With one-shot HSE06 on r²SCAN+rVV10 orbitals and geometries, we obtain for a free-standing slab model of the anatase (I41/amd) TiO2 (001) surface containing 6 cation layers (under +2% biaxial strain, clean surfaces) (remark: not checked against measurements; these methods wrongly put other TiO2 phases below rutile) an energy relative to the bulk rutile (P42/mnm) phase without strain of 290.9 meV per cation and an energy of the equally strained crystal that it was cut from relative to the bulk rutile (P42/mnm) phase without strain of -51.9 meV per cation.